{"compound": "Ni4Y3Ge4", "space_group": "Immm", "method": "HSE06", "calculated electronic band gap [eV]": 0.00}
{"compound": "PdCs2Te2", "space_group": "Immm", "method": "DD-r²SCANH", "calculated electronic band gap [eV]": 1.48}
{"compound": "Cd3Y2Si2", "space_group": "C2/m", "system": "on the lattice of Y2Al3Si2", "method": "r2SCAN", "bulk modulus K [GPa]": 126}
{"compound": "InSc4N5", "space_group": "I4/m", "method": "optB88-vdW", "hole effective mass (harmonic mean over directions) [m0]": 0.446}